DFT results

r2SCAN predicts that Y4N2Br3Cl3 (Cm) has a CBM effective mass of 1.40 m_0.

r²SCAN+SOC gives CdHgSe4Zn2 (I-4, No. 82) a CBM effective mass of 0.08 m_0.

r²SCAN+rVV10 predicts that GaGeNaO4 (I-4, No. 82) has a CBM effective mass of 0.41 m_0.

r2SCAN gives CdCl6InTl (P312, No. 149) (remark: doubtful) a CBM effective mass of 0.78 m_0.